At the DFT-HSE06 level, LiCu3Zr2O6 (C2/m) shows a calculated bandgap of 3.49 eV. At the DFT-HSE06 level, Sr2Zr2V2O11 (R32, #155) shows a calculated bandgap of 4.30 eV. According to DFT-HSE06, Cd2NbSbO7 (Ima2, #46) has a calculated bandgap of 3.61 eV. According to DD-r²SCANH with spin-orbit coupling, In2SeS2 (Cm, #8) has a calculated bandgap of 1.65 eV.